Computed values

- reaction AlH3(N(CH3)3)* → AlH2(N(CH3)3)* + H* on Mo(110) precovered with 3.6 N(CH3)2 per nm², supercell area of 1.12 nm²: rev-vdW-DF2 (remark: this method missed its lab check on clean surfaces' barriers; the layer rearranges into a higher form than its reference, and a lower one may exist; it may split as it lands) forward activation barrier from the adsorbed reactant 0.05 eV
- reaction Rh(EtCp)(cod)* → Rh(cyclo[CH2CH2CHCHCH2CHCHCH])(EtCp)* + H* on Rh(111) precovered with 5.7 NH per nm², 1.57 nm² cell, cod: 1,5-cyclooctadiene: optB88-vdW//rev-vdW-DF2 (remark: the same calculation in rev-vdW-DF2 missed its lab check on clean surfaces' barriers) forward activation barrier from the adsorbed reactant 1.24 eV
- RuF5* dissociation to RuF4* + F* on C2H5/Ru(0001) with 4.9 C2H5 species/nm², supercell area of 1.02 nm²: r2SCAN+rVV10//rev-vdW-DF2 (remark: the same calculation in rev-vdW-DF2 missed its lab check on clean surfaces' barriers; the layer rearranges into a higher form than its reference, and a lower one may exist; the layer has a lower arrangement that the search missed; the search may have missed a lower arrangement of the layer; further bonds break past the saddle) forward activation barrier from the adsorbed reactant 0.42 eV
- Cl–H bond scission in adsorbed HCl on Ir(111) with a Cl precoverage of 7.8 × 10^14 cm⁻², supercell area of 1.03 nm²: r2SCAN+rVV10//rev-vdW-DF2 (remark: the same calculation in rev-vdW-DF2 missed its lab check on clean surfaces' barriers; the search may have missed a lower arrangement of the layer) forward activation barrier from the adsorbed reactant 0.60 eV, activation energy of the reverse reaction from the separately adsorbed products 0.64 eV, transition-state energy referenced to the vapour-phase reactant 0.35 eV
- elementary step RuCl4* → RuCl3* + Cl* on RuAl(100) (Al termination) with CH3CH(CH2)CH3 pre-adsorbed at 2.8 per nm², supercell area of 1.07 nm²: rev-vdW-DF2 (remark: this method missed its lab check on clean surfaces' barriers; the layer rearranges into a higher form than its reference, and a lower one may exist) forward activation barrier from the adsorbed reactant 0.55 eV
- reaction Al(iPr-amd)Cl2* → Al(iPr-amd)Cl* + Cl* on Al-terminated NiAl(100), iPr-amd: N,N'-diisopropylacetamidinate: optB88-vdW//rev-vdW-DF2 (remark: the same calculation in rev-vdW-DF2 missed its lab check) forward activation barrier from the adsorbed reactant 0.37 eV, transition-state energy referenced to the vapour-phase reactant -2.39 eV
- hydrogen loss from adsorbed cyclo[CCH2CHCHCHCH2CH2CH] forming cyclo[CCHCH2CH2CHCHCHCH]* and H* on Al/Cu-terminated θ-CuAl2(101): r2SCAN+rVV10//rev-vdW-DF2 (remark: the same calculation in rev-vdW-DF2 missed its lab check) forward activation barrier from the adsorbed reactant 1.23 eV
- the reaction Hf(NH2)(Cp)* → HfCp(NH)* + H* on Hf/N-terminated HfN(100): RPBE//rev-vdW-DF2 (remark: the barrier may be too low, as DFT didn't follow the whole path) forward activation barrier from the adsorbed reactant 0.76 eV
- the reaction SiCl4* → SiCl3* + Cl* on Si-terminated CoSi2(111) precovered with 1.8 PF3 per nm², 1.12 nm² cell: r2SCAN+rVV10//rev-vdW-DF2 (remark: the same calculation in rev-vdW-DF2 missed its lab check on clean surfaces' barriers) forward activation barrier from the adsorbed reactant 1.36 eV, transition-state energy referenced to the vapour-phase reactant 0.86 eV, difference in gas-referenced transition-state energy between the covered and clean surfaces (covered − clean) 0.21 eV
- reaction Zr(N(CH3)2)3(Cp)* → Zr(CH3NCH2)(N(CH3)2)2(Cp)* + H* on Al-terminated D023-ZrAl3(110): r2SCAN+rVV10//rev-vdW-DF2 (remark: the same calculation in rev-vdW-DF2 missed its lab check) forward activation barrier from the adsorbed reactant 0.76 eV, transition-state energy referenced to the vapour-phase reactant -1.07 eV
- reaction Ni(acac)2* → Ni(acac)* + acac* on Ni/Si-terminated NiSi(111) precovered with 5.2 Cl per nm², 1.54 nm² cell, acac: acetylacetonate: optB88-vdW//rev-vdW-DF2 (remark: the same calculation in rev-vdW-DF2 missed its lab check on clean surfaces' barriers; the layer rearranges into a higher form than its reference, and a lower one may exist; the search may have missed a lower arrangement of the layer; a lower path may have been missed; the saddle is mainly another motion than the bond's breaking; DFT didn't follow the whole path) forward activation barrier from the adsorbed reactant 0.33 eV